Computed values

Q: What does r2SCAN give for substitutional C on the N site in ZnCa2SrN in Pmmm, #47 (1 of 6 replaced)?
A: The substitution energy is 3.35 eV.

Q: What does HSE06 give for the (11-20) LuNaSe2 surface in R-3m, #166 (film 10.0 angstroms in thickness)?
A: The electron affinity is 2.63 eV.

Task: estimate the rev-vdW-DF2 result for a two-dimensional (2D) nanosheet of epsilon-indium monoselenide (2L).
Answer: ionization energy 5.83 eV

Q: What does r²SCAN+SOC give for substitutional Re on the W site in CrMo2W in P4mm, #99 (1 of 8 replaced)?
A: The substitution energy is 0.00 eV.

Task: estimate the PBEsol result for the (11-20) ZnRbP surface in P63/mmc, #194 (film 4.1 angstroms in thickness).
Answer: calculated smallest direct gap 1.318 eV

Task: estimate the PBEsol result for CoMn6Ge in C2/m, #12.
Answer: density of states within about 0.4 eV of the Fermi level 1.275 states/eV per atom, spin polarisation near the Fermi level 36.72 % and largest spin moment on one atom 1.998 μB

Task: estimate the AM05 result for the neutral S vacancy in Bi2Ba4S in C2/m, #12 (28-atom host supercell, chemical potentials taken from the elemental phases) (remark: doubtful: it includes the strain energy of another functional's geometry).
Answer: defect formation energy 4.91 eV

Q: What does r²SCAN+rVV10 give for a neutral Li self-interstitial in V2MnBaLi2O8 in P-3, #147 (42-atom host supercell, chemical potentials taken from the elemental phases) (remark: doubtful: it includes the strain energy of another functional's geometry)?
A: The defect formation energy is -0.04 eV.